* orthorhombic In₂CuMnS₄ (space group Pmm2, #25): OFR2 (remark: doubtful: it includes the strain energy of another functional's geometry) total energy with respect to the I4̄2m-ordered phase 6.269 meV/atom
* Al2SSeTe (space group P1), P1 order with 62% unlike pairs: DFT (r2SCAN) directional harmonic mean hole mass ⟨1/mh*⟩⁻¹ 0.986 mₑ, median energy of optical transitions 5.868 eV, total energy with respect to the Cm-ordered phase -11.63 meV/atom